Computed values

Calculations on CdTiAlGa in Pmm2 with HISS yield a near-Fermi-level density of states (DOS, window half-width ≈ 0.4 eV) of 0.249 states/eV per atom. With DFT-LDA, we obtain for NaCd7O8 in P4/mmm (far pair) a near-Fermi-level density of states (DOS, window half-width ≈ 0.4 eV) of 0.514 states/eV per atom. Calculations on neutral In on the Sb site (InSb) (site 4 of 4) in In5AlAs2Sb4 in Pmm2, #25 (cell size N_atoms = 24) with DFT (PBEsol) yield a near-Fermi-level density of states (DOS, window half-width ≈ 0.4 eV) of 0.416 states/eV per atom. With HSE12, we obtain for a neutral missing In atom (VIn) (13-fold site) in Ag4CuIn in Cm, #8 (cell size N_atoms = 36) a near-Fermi-level density of states (DOS, window half-width ≈ 0.4 eV) of 0.225 states/eV per atom. Calculations on Ti8Ni2CuAg in I4/mmm, #139 with WC yield a near-Fermi-level density of states (DOS, window half-width ≈ 0.4 eV) of 0.783 states/eV per atom. Calculations on a W-on-Mo substitution (WMo) in Nb2Mo2AlC3 in P63/mmc, #194 (6.25% W doping) with r2SCAN meta-GGA yield a near-Fermi-level density of states (DOS, window half-width ≈ 0.4 eV) of 0.441 states/eV per atom. With HSE06 hybrid DFT, we obtain for Pd9Te16N2 in P1, #1 (pair arrangement: intermediate) a near-Fermi-level density of states (DOS, window half-width ≈ 0.4 eV) of 0.313 states/eV per atom. With optB88-vdW, we obtain for a neutral missing Ag atom (VAg) (next to 6 Ag and 6 Cu) in Ag2Cu2Al in P3m1, #156 (cell size N_atoms = 40) a near-Fermi-level density of states (DOS, window half-width ≈ 0.4 eV) of 0.278 states/eV per atom. Calculations on a Li-on-Cr substitution (LiCr) in L12 CrPt3 (1/8 substitution) with r2SCAN meta-GGA yield a near-Fermi-level density of states (DOS, window half-width ≈ 0.4 eV) of 1.084 states/eV per atom, a near-EF spin polarization of 44.11 %, a net spin magnetic moment per cell of 20.6 μB and a largest atomic spin magnetic moment of 3.162 μB. Calculations on a Mn-on-Ir substitution (MnIr) in La2IrGe3 in Fmmm, #69 (1/4 substitution) with HSE06 hybrid DFT yield a near-Fermi-level density of states (DOS, window half-width ≈ 0.4 eV) of 0.374 states/eV per atom, a near-EF spin polarization of -10.75 %, a net spin magnetic moment per cell of 3.905 μB and a largest atomic spin magnetic moment of 4.152 μB. With r2SCAN meta-GGA, we obtain for Au4Cu3In in C2/m, #12 a near-Fermi-level density of states (DOS, window half-width ≈ 0.4 eV) of 0.292 states/eV per atom. Calculations on a neutral O interstitial (O_i) in RaPtBiO6 in P312, #149 (cell size N_atoms = 27) with r2SCAN meta-GGA yield a near-Fermi-level density of states (DOS, window half-width ≈ 0.4 eV) of 0.680 states/eV per atom. With DFT (PBEsol), we obtain for HfU3N4 in Pm-3m, #221 a near-Fermi-level density of states (DOS, window half-width ≈ 0.4 eV) of 1.332 states/eV per atom, a near-EF spin polarization of 35.23 %, a G_Hill of 110.5 GPa, a Young's modulus (Voigt–Reuss–Hill average) of 289.6 GPa, a Γ-point frequency of the computational cell's topmost phonon branch of 453.8 1/cm and a largest atomic spin magnetic moment of 0.701 μB. With HISS, we obtain for Ti5Nb5Mo2 in C2/m, #12 a near-Fermi-level density of states (DOS, window half-width ≈ 0.4 eV) of 0.950 states/eV per atom. With HSE06 hybrid DFT, we obtain for a neutral Se-on-Co antisite (4-fold site) in Co5Se8 in I-4m2 (26-atom cell) a near-Fermi-level density of states (DOS, window half-width ≈ 0.4 eV) of 0.256 states/eV per atom. Calculations on Lu substituting for Pd in TiPd2 in I4/mmm (1 in 18) with r2SCAN+SOC yield a near-Fermi-level density of states (DOS, window half-width ≈ 0.4 eV) of 0.534 states/eV per atom.